DFT results

monoclinic CdSnO3 (space group #11), under uniaxial strain of -1.5% in the [010] direction / HSE06 / theoretical bandgap energy: 2.44 eV [experiment: unstrained CdSnO3 (perovskite): band gap = 3.0 eV]
cubic BaCoIn3 (space group #221), lattice fixed to that of BaRuIn3 / PBEsol (remark: doubtful) / net magnetization: 0.00 μ_B/atom
rhombohedral SrCaNBr (space group #160) / PBEsol / n_avg (long-wavelength limit, mean over directions): 2.271 / optical birefringence (extraordinary minus ordinary): -0.045
tetragonal Y2ZrAs3 (space group #139) / MACE-MPA-0 (machine-learned potential) / arithmetic mean of the Voigt and Reuss shear moduli: 59.13 GPa / Young's modulus E in the Hill approximation: 145.0 GPa / c11: 157.6 GPa / c12: 74.91 GPa / c13: 28.49 GPa / c33: 213.8 GPa
orthorhombic ScNi5 (space group #65) / MACE-MPA-0 (machine-learned potential) / arithmetic mean of the Voigt and Reuss shear moduli: 71.48 GPa / Young's modulus E in the Hill approximation: 185.3 GPa / polycrystalline Poisson's ratio ν (Hill average): 0.296 / vL (polycrystal): 5.668 km/s / transverse acoustic velocity vT in polycrystalline form: 3.049 km/s / Debye temperature (elastic): 440.5 K
PtCoO2 delafossite, at 15 GPa / r2SCAN / ΔV/V: -5.055 %
orthorhombic TiFePt2 (space group #69) / PBEsol+SOC / N(E) within ~0.4 eV of EF: 0.706 states/eV per atom / maximum local spin moment: 2.600 Bohr magnetons / maximum magnitude of the site-projected orbital moment: 0.066 Bohr magnetons
D022 TaNi3 / PBEsol / N(E) within ~0.2 eV of EF: 0.374 states/eV per atom / Fermi-surface average of vF: 4.381 10⁵ m/s / polarization-averaged intraband plasma energy: 4.306 eV / Drude plasma frequency for light polarized in the basal plane: 4.512 eV / c-axis Drude plasma frequency: 3.862 eV / direction-averaged ρλ: 13.12 10⁻¹⁶ Ω m²